Calculated properties

optB88-vdW//rev-vdW-DF2 run on HCOOH(ads) → CHOH(ads) + O(ads) on MeCp-covered Ir(211) (1.6 MeCp/nm²), slab cell with a surface area of 1.82 nm² (remark: the same calculation in rev-vdW-DF2 missed its lab check on clean surfaces' barriers) finished: activation energy (E_a) relative to the adsorbed reactant state = 0.56 eV, activation barrier for the back reaction starting from separately adsorbed products = 1.20 eV
optB88-vdW//rev-vdW-DF2 run on splitting of surface-bound Si2H6 into adsorbed SiH3SiH2 and one hydrogen adatom on the silicon-terminated (112) face of tetragonal MoSi2 precovered with 6.5 bromine atoms per square nanometer, slab cell with a surface area of 1.24 nm² (remark: the same calculation in rev-vdW-DF2 missed its lab check on clean surfaces' barriers; the surface itself rearranges; the layer has a lower arrangement that the search missed) finished: activation energy (E_a) relative to the adsorbed reactant state = 1.01 eV
optB88-vdW//rev-vdW-DF2 run on reaction Al(EtCp)(CH3)* → Al(CH3)* + (EtCp)* on Al-terminated Ni2Al3(10-11) (remark: the same calculation in rev-vdW-DF2 missed its lab check; an adsorbate's ring lies on the surface, and has nearly left its metal) finished: activation energy (E_a) relative to the adsorbed reactant state = 0.08 eV
r2SCAN+rVV10//rev-vdW-DF2 run on elementary step TaCl5* → TaCl4* + Cl* on the Al termination of Al3Ta(110) at 4.3 nm⁻² I precoverage, slab cell with a surface area of 1.4 nm² (remark: the same calculation in rev-vdW-DF2 missed its lab check on clean surfaces' barriers) finished: activation energy (E_a) relative to the adsorbed reactant state = 0.58 eV
RPBE//rev-vdW-DF2 run on loss of one F atom from adsorbed MoF6 to the Mo(321) surface, leaving MoF5* and F*, at a CO precoverage of 7.2 per nm², slab cell with a surface area of 1.11 nm² (remark: the layer rearranges into a higher form than its reference, and a lower one may exist; an adsorbed state may be short-lived) finished: activation energy (E_a) relative to the adsorbed reactant state = 0.62 eV
r2SCAN+rVV10//rev-vdW-DF2 run on surface reaction BH2OC(CH3)(CHC(CH3)(O))_ads → acac_ads + BH2_ads on Rh(211), acac: acetylacetonate (remark: the same calculation in rev-vdW-DF2 missed its lab check; a lower, chelated state may have been missed; the slab's lower magnetic state isn't used) finished: activation energy (E_a) relative to the adsorbed reactant state = 0.91 eV
r2SCAN+rVV10//rev-vdW-DF2 run on reaction Ru(CO)4* → Ru(CO)3* + CO* on Al-terminated RuAl(100) whose surface already holds 7.4 CO per nm², slab cell with a surface area of 1.07 nm² (remark: the same calculation in rev-vdW-DF2 missed its lab check on clean surfaces' barriers; an adsorbed state may be short-lived) finished: activation energy (E_a) relative to the adsorbed reactant state = 0.07 eV
rev-vdW-DF2 run on reaction H2* → 2 H* on Si-terminated IrSi(011) (axes b < a < c) precovered with 15.3 Si per nm², slab cell with a surface area of 1.57 nm² (remark: this method missed its lab check on clean surfaces' barriers; a stray imaginary mode, so a lower structure may lie near; the layer is metastable) finished: activation energy (E_a) relative to the adsorbed reactant state = 0.62 eV
r2SCAN+rVV10//rev-vdW-DF2 run on the reaction (MeCp)* → cyclo[C(CH2)CHCHCHCH]* + H* on Si-terminated ZrSi2(021) (axes c < a < b) (remark: the same calculation in rev-vdW-DF2 missed its lab check) finished: activation energy (E_a) relative to the adsorbed reactant state = 1.10 eV
optB88-vdW//rev-vdW-DF2 run on the reaction Zr(C2H4)CpCl2* → ZrCpCl2* + C2H4* on Al-terminated D023-ZrAl3(110) (remark: the same calculation in rev-vdW-DF2 missed its lab check) finished: activation energy (E_a) relative to the adsorbed reactant state = 0.04 eV
rev-vdW-DF2 run on Mo(HBr)(NH)Br* → Mo(NH)Br* + HBr* on the Mo/N-terminated β-Mo2N(001) surface (remark: this method missed its lab check; the program warned about an electronic state) finished: activation energy (E_a) relative to the adsorbed reactant state = 0.64 eV
rev-vdW-DF2 run on the reaction CH3* → CH2* + H* on Si-terminated NbSi2(10-12) precovered with 7.8 CH3 per nm², 1.53 nm² cell (remark: this method missed its lab check on clean surfaces' barriers; the surface itself rearranges; the layer rearranges into a higher form than its reference, and a lower one may exist; may include a further rebuilding of the surface) finished: activation energy (E_a) relative to the adsorbed reactant state = 0.61 eV, change in apparent activation energy relative to the clean surface, both measured from the gas phase = 0.58 eV
r2SCAN+rVV10//rev-vdW-DF2 run on loss of one O atom from adsorbed RuO4 to the Ru(10-15) surface, leaving RuO3* and O*, at a CO precoverage of 8.9 per nm², slab cell with a surface area of 1.35 nm² (remark: the same calculation in rev-vdW-DF2 missed its lab check on clean surfaces' barriers; the layer rearranges into a higher form than its reference, and a lower one may exist; the barrier may be too high, as the path starts above the reactants' lowest state; the search may have missed a lower arrangement of the layer; the saddle is mainly another motion than the bond's breaking) finished: activation energy (E_a) relative to the adsorbed reactant state = 0.17 eV
r2SCAN+rVV10//rev-vdW-DF2 run on decomposition of surface-bound TiF4 to surface-bound TiF3 and F on Al-terminated Al3Ti(110) bearing an F precoverage of 15.0 per nm², slab cell with a surface area of 1.4 nm² (remark: the same calculation in rev-vdW-DF2 missed its lab check on clean surfaces' barriers; the surface itself rearranges; an adsorbed state may be short-lived; the layer has a lower arrangement that the search missed; the layer rearranges into a higher form than its reference, and a lower one may exist; may include a further rebuilding of the surface; a lower path, on which other bonds change too, may exist; only an estimate, as no saddle converged) finished: activation energy (E_a) relative to the adsorbed reactant state = 2.61 eV
rev-vdW-DF2 run on reaction SiHC(CH3)(NCH3)2* → Me-amd* + SiH* on Co(0001), Me-amd: N,N'-dimethylacetamidinate (remark: this method missed its lab check; the saddle has no imaginary mode on a rigid slab) finished: activation energy (E_a) relative to the adsorbed reactant state = 0.05 eV
rev-vdW-DF2 run on SiICH2CHCH2* → SiCH2CHCH2* + I* on Co/Si-terminated CoSi2(110) (remark: this method missed its lab check; the surface itself rearranges) finished: activation energy (E_a) relative to the adsorbed reactant state = 0.49 eV